DFT results

Q: What does HSE06 give for MgZnSe2 (I-42d)?
A: The E<sub>form</sub> is -1.13 eV per atom.